crystal & symmetry & case & theory & remark & result \\
\hline
Cd$_{2}$F$_{6}$Pb & I4/mmm & (001) biaxial strain, ε = -1.5% & GGA-PBEsol & - & average volume per atom 14.3 Å3/atom \\
KO$_{2}$Sc & R$\bar{3}$m & +3% strain along [1$\bar{1}$00], no Poisson relaxation & DFT-LDA & - & calculated min. direct gap 3.928 eV \\
Ge$_{2}$SiSn & P$\bar{4}$m2 & +3.6% uniaxial deformation along [001] & GGA-PBEsol & - & average volume per atom 26.2 Å3/atom \\
HfMnO$_{6}$Sr$_{2}$ & P4/mmm & -1% uniaxial deformation along [001] & PET-OMat-S (machine-learned potential) & not the ground state & average volume per atom 13.0 Å3/atom \\